Calculated properties

When Cs incorporated on the Rb sublattice in Rb2SeF4Br2 (space group I4/mmm) (site fraction 1/8) is calculated with DFT-LDA (remark: doubtful: it includes the strain energy of another functional's geometry), the substitution energy is 0.04 eV.

We ran r2SCAN meta-GGA on Rb incorporated on the Ba sublattice (7-fold site) in Ba2MgAs2 (space group Cmc21) (site fraction 1/12) and found that its substitution energy is 2.48 eV.

We ran DFT (PBEsol) on S incorporated on the Se sublattice in Pd3Se2 (space group R3) (site fraction 1/14) and found that its substitution energy is 0.06 eV.

When Al incorporated on the Ge sublattice (6-fold site) in Ca3Mg4Ge4 (space group C2/m) (site fraction 1/12) is calculated with DFT (PBEsol), the substitution energy is 1.23 eV.